Computed values

[PBE+U] orthorhombic AgTl4MnF9 [Pmc21, orthorhombic]: lattice constant a = 7.904 Å, lattice constant b = 10.90 Å, lattice constant c = 6.703 Å